DFT results

amorphous Ga-Zn oxide (Ga:Zn = 1:5), Zn atom (bonded to 4 O; 3.79 Å from the defect) at interstitial H (charge -1; as a hydroxyl; nearest metals Ga at 2.4 Å, Zn at 2.4 Å, Zn at 2.8 Å, Zn at 3.0 Å and Zn at 3.1 Å) by r2SCAN (remark: such values missed their lab check; a learned potential made the glass; metals trap two of the electrons, and in HSE06 such forms are almost never as stable as charge +1; includes a lasting rearrangement of the glass) → ⁶⁷Zn NQCC (C_Q) 18.4 MHz, asymmetry η<sub>Q</sub> of the quadrupole coupling tensor 0.54
amorphous InZnO_x (In/Zn = 1/1), Zn atom (bonded to 4 O and 1 H; to 4 O without the defect; 2.09 Å from the defect) at an O vacancy with one H 2.3 Å away (charge -1; as H on metal; the missing O was bonded to 1 In and 3 Zn; the metals nearest to the vacant site are In at 1.5 Å, Zn at 1.7 Å, Zn at 1.9 Å, Zn at 2.4 Å and Zn at 3.4 Å) by HSE06 on r2SCAN geometries (remark: such values missed their lab check; a learned potential made the glass; it may ionize in a larger cell; metals trap two of the electrons, and in HSE06 such forms are almost never as stable as charge +1) → ⁶⁷Zn NQCC (C_Q) 17.5 MHz
amorphous GaZnO_x (Ga/Zn = 1/1), Zn atom (bonded to 4 O; 3.25 Å from the defect) at interstitial H (charge -1; as H on metal; nearest metals Ga at 1.6 Å, Zn at 2.2 Å, Ga at 2.5 Å, Zn at 2.9 Å and Zn at 3.0 Å) by r2SCAN (remark: such values missed their lab check; a learned potential made the glass; usually not the lowest form at this charge) → ⁶⁷Zn NQCC (C_Q) -31.5 MHz, asymmetry η<sub>Q</sub> of the quadrupole coupling tensor 0.50
amorphous InZnO_x (In/Zn = 1/2), Zn atom (bonded to 4 O; 3.08 Å from the defect) at an O vacancy (charge +2; the missing O was bonded to 2 In and 2 Zn; nearest metals Zn at 2.2 Å, Zn at 2.7 Å, In at 2.8 Å, In at 3.0 Å and Zn at 3.1 Å) by r2SCAN (remark: such values missed their lab check; a learned potential made the glass) → ⁶⁷Zn NQCC (C_Q) -17.0 MHz, asymmetry η<sub>Q</sub> of the quadrupole coupling tensor 0.84
amorphous phase of In-Ga-Zn-O with 2:1:3 cation stoichiometry, Zn atom (bonded to 4 O at 1.94 to 2.02 Å), defect-free, quenched sample 4 by LAK on r2SCAN geometries (remark: such values missed their lab check; a learned potential made the glass) → ⁶⁷Zn NQCC (C_Q) -7.5 MHz
amorphous phase of In-Ga-Zn-O with 1:3:6 cation stoichiometry, Zn atom (bonded to 4 O; 2.90 Å from the defect) at an O vacancy holding one H (charge +1; as H on metal; the missing O was bonded to 4 Zn; nearest metals Zn at 2.0 Å, Zn at 2.0 Å, Zn at 2.9 Å, Zn at 2.9 Å and Zn at 3.3 Å) by r2SCAN (remark: such values missed their lab check; a learned potential made the glass; the sign means little, as η is near 1) → ⁶⁷Zn NQCC (C_Q) 23.9 MHz, asymmetry η<sub>Q</sub> of the quadrupole coupling tensor 0.94
amorphous phase of In-Ga-Zn-O with 1:1:2 cation stoichiometry, Zn atom (bonded to 4 O; 3.94 Å from the defect) at an O vacancy (charge +2; the missing O was bonded to 4 Zn; nearest metals Zn at 2.2 Å, Zn at 2.5 Å, Zn at 2.6 Å, Ga at 3.3 Å and Ga at 3.6 Å) by HSE06 on r2SCAN geometries (remark: such values missed their lab check; a learned potential made the glass; the sign means little, as η is near 1) → ⁶⁷Zn NQCC (C_Q) 21.6 MHz
amorphous In-Ga-Zn oxide (In:Ga:Zn = 2:3:1), Zn atom (neighbours O at 1.85, 1.93 and 2.28 Å; H at 1.64 Å; nearest metal Zn at 2.63 Å; 1.64 Å from the defect) at an O vacancy holding one H (charge -1; as H on metal; the missing O was bonded to 1 In, 1 Ga and 2 Zn; nearest metals Zn at 1.8 Å, Zn at 1.9 Å, Ga at 2.1 Å, In at 2.4 Å and In at 3.4 Å) by r2SCAN (remark: such values missed their lab check; a learned potential made the glass; metals trap two of the electrons, and in HSE06 such forms are almost never as stable as charge +1) → ⁶⁷Zn NQCC (C_Q) 36.8 MHz, asymmetry η<sub>Q</sub> of the quadrupole coupling tensor 0.69
amorphous phase of In-Ga-Zn-O with 3:1:1 cation stoichiometry, Zn atom (bonded to 4 O; 3.57 Å from the defect) at an O vacancy (charge +2; the missing O was bonded to 3 In; nearest metals In at 2.2 Å, In at 2.5 Å, In at 3.1 Å, Ga at 3.5 Å and In at 3.5 Å) by HSE06 on r2SCAN geometries (remark: such values missed their lab check; a learned potential made the glass) → ⁶⁷Zn NQCC (C_Q) 24.3 MHz
amorphous In-Ga-Zn oxide (In:Ga:Zn = 3:2:1), Zn atom (bonded to 5 O; 3.48 Å from the defect) at an O vacancy (charge +2; the missing O was bonded to 1 In, 2 Ga and 1 Zn; nearest metals In at 2.3 Å, Ga at 2.3 Å, Ga at 2.4 Å, Zn at 2.9 Å and Ga at 3.0 Å) by LAK on r2SCAN geometries (remark: such values missed their lab check; a learned potential made the glass; the sign means little, as η is near 1) → ⁶⁷Zn NQCC (C_Q) -14.7 MHz
amorphous InZnO_x (In/Zn = 1/3), Zn atom (bonded to 4 O at 1.92 to 2.04 Å) (the higher in coupling of 2 such), defect-free, quenched sample 7 by LAK on r2SCAN geometries (remark: such values missed their lab check; a learned potential made the glass) → ⁶⁷Zn NQCC (C_Q) -18.7 MHz
amorphous InZnO_x (In/Zn = 2/1), Zn atom (bonded to 5 O; 3.89 Å from the defect) at interstitial H (charge -1; as H on metal; nearest metals Zn at 1.8 Å, In at 1.9 Å, Zn at 2.3 Å, Zn at 2.9 Å and In at 3.5 Å) by HSE06 on r2SCAN geometries (remark: such values missed their lab check; a learned potential made the glass; usually not the lowest form at this charge) → ⁶⁷Zn NQCC (C_Q) 16.0 MHz
amorphous phase of In-Ga-Zn-O with 1:4:1 cation stoichiometry, Zn atom (bonded to 5 O; to 4 O without the defect; 3.18 Å from the defect) at an O vacancy (charge +2; the missing O was bonded to 2 Ga and 1 Zn; nearest metals Ga at 2.1 Å, Ga at 2.4 Å, Ga at 2.8 Å, Ga at 3.0 Å and Zn at 3.2 Å) by LAK on r2SCAN geometries (remark: such values missed their lab check; a learned potential made the glass; the sign means little, as η is near 1) → ⁶⁷Zn NQCC (C_Q) -31.0 MHz
amorphous phase of In-Ga-Zn-O with 1:1:4 cation stoichiometry, Zn atom (bonded to 4 O; to 5 O without the defect; 2.23 Å from the defect) at an O vacancy (charge +2; the missing O was bonded to 2 In and 2 Zn; nearest metals Zn at 2.2 Å, Zn at 2.2 Å, Ga at 2.7 Å, In at 2.8 Å and In at 2.9 Å) by r2SCAN (remark: such values missed their lab check; a learned potential made the glass) → ⁶⁷Zn NQCC (C_Q) -20.7 MHz, asymmetry η<sub>Q</sub> of the quadrupole coupling tensor 0.48
amorphous InZnO_x (In/Zn = 1/5), Zn atom (neighbours O at 1.94, 1.95 and 1.95 Å; H at 1.65 Å; nearest metal Zn at 2.85 Å; 1.65 Å from the defect) at an O vacancy holding two H (charge 0; as two H on metals; the missing O was bonded to 2 In and 2 Zn; nearest metals Zn at 2.1 Å, Zn at 2.1 Å, In at 2.2 Å, In at 2.8 Å and Zn at 3.2 Å) by HSE06 on r2SCAN geometries (remark: such values missed their lab check; a learned potential made the glass; the sign means little, as η is near 1) → ⁶⁷Zn NQCC (C_Q) -12.8 MHz, asymmetry η<sub>Q</sub> of the quadrupole coupling tensor 0.84
amorphous phase of In-Ga-Zn-O with 5:1:6 cation stoichiometry, Zn atom (bonded to 5 O; 3.96 Å from the defect) at an O vacancy (charge +2; the missing O was bonded to 2 In and 2 Zn; nearest metals In at 2.2 Å, Zn at 2.5 Å, Zn at 2.5 Å, Zn at 2.9 Å and Zn at 3.2 Å) by r2SCAN (remark: such values missed their lab check; a learned potential made the glass; includes a lasting rearrangement of the glass) → ⁶⁷Zn NQCC (C_Q) -8.4 MHz, asymmetry η<sub>Q</sub> of the quadrupole coupling tensor 0.17
amorphous phase of In-Ga-Zn-O with 2:1:2 cation stoichiometry, Zn atom (bonded to 4 O; 3.87 Å from the defect) at interstitial H (charge -1; as a hydroxyl; nearest metals Zn at 2.6 Å, Zn at 2.7 Å, In at 2.7 Å, Ga at 3.0 Å and Zn at 3.2 Å) by LAK on r2SCAN geometries (remark: such values missed their lab check; a learned potential made the glass; it may ionize in a larger cell; metals trap two of the electrons, and in HSE06 such forms are almost never as stable as charge +1; includes a lasting rearrangement of the glass) → ⁶⁷Zn NQCC (C_Q) -21.0 MHz
amorphous In-Ga-Zn oxide (In:Ga:Zn = 1:3:2), Zn atom (bonded to 4 O; 3.92 Å from the defect) at interstitial H (charge -1; as H on metal; nearest metals In at 1.9 Å, Ga at 1.9 Å, Zn at 2.0 Å, Ga at 3.1 Å and Ga at 3.3 Å) by HSE06 on r2SCAN geometries (remark: such values missed their lab check; a learned potential made the glass; usually not the lowest form at this charge) → ⁶⁷Zn NQCC (C_Q) 25.8 MHz
a-InGaZnO<sub>4</sub> (low density, 5.53 g/cc), Zn atom (bonded to 4 O; 3.84 Å from the defect) at interstitial H (charge +1; as a hydroxyl; nearest metals Zn at 2.4 Å, Ga at 2.7 Å, Zn at 2.8 Å, Ga at 2.8 Å and Zn at 2.9 Å) by r2SCAN (remark: such values missed their lab check; a learned potential made the glass; the sign means little, as η is near 1) → ⁶⁷Zn NQCC (C_Q) -35.5 MHz, asymmetry η<sub>Q</sub> of the quadrupole coupling tensor 0.92
amorphous Ga-Zn oxide (Ga:Zn = 5:1), Zn atom (bonded to 5 O at 1.92 to 2.27 Å), defect-free, quenched sample 7 by r2SCAN with semicore states (remark: such values missed their lab check; a learned potential made the glass; the sign means little, as η is near 1) → ⁶⁷Zn NQCC (C_Q) 16.7 MHz
amorphous In-Zn oxide (In:Zn = 5:1), Zn atom (bonded to 5 O; to 4 O without the defect; 2.69 Å from the defect) at an O vacancy with one H 2.8 Å away (charge -1; as H on metal; the missing O was bonded to 2 In and 1 Zn; the metals nearest to the vacant site are In at 1.8 Å, Zn at 1.9 Å, In at 2.5 Å, Zn at 2.7 Å and In at 3.6 Å) by HSE06 on r2SCAN geometries (remark: such values missed their lab check; a learned potential made the glass; it may ionize in a larger cell; metals trap two of the electrons, and in HSE06 such forms are almost never as stable as charge +1) → ⁶⁷Zn NQCC (C_Q) -15.7 MHz
amorphous GaZnO_x (Ga/Zn = 1/2), Zn atom (bonded to 4 O; 3.58 Å from the defect) at an O vacancy (charge +2; the missing O was bonded to 2 Ga and 1 Zn; nearest metals Zn at 2.8 Å, Ga at 2.9 Å, Ga at 3.0 Å, Zn at 3.0 Å and Ga at 3.3 Å) by HSE06 on r2SCAN geometries (remark: such values missed their lab check; a learned potential made the glass; includes a lasting rearrangement of the glass) → ⁶⁷Zn NQCC (C_Q) 30.1 MHz
amorphous GaZnO_x (Ga/Zn = 2/1), Zn atom (bonded to 4 O; to 3 O without the defect; 3.92 Å from the defect) at interstitial H (charge +1; as a hydroxyl; nearest metals Ga at 2.4 Å, Zn at 2.5 Å, Ga at 2.6 Å, Ga at 3.0 Å and Ga at 3.1 Å) by LAK on r2SCAN geometries (remark: such values missed their lab check; a learned potential made the glass) → ⁶⁷Zn NQCC (C_Q) 15.1 MHz
amorphous phase of In-Ga-Zn-O with 5:1:3 cation stoichiometry, Zn atom (neighbours O at 1.95, 1.95, 1.97 and 2.09 Å; nearest metal In at 2.85 Å; 2.23 Å from the defect) at an O vacancy (charge +2; the missing O was bonded to 2 In and 2 Zn; nearest metals In at 2.1 Å, Zn at 2.2 Å, In at 2.6 Å, Zn at 2.8 Å and In at 3.4 Å) by LAK on r2SCAN geometries (remark: such values missed their lab check; a learned potential made the glass) → ⁶⁷Zn NQCC (C_Q) 21.9 MHz, asymmetry η<sub>Q</sub> of the quadrupole coupling tensor 0.70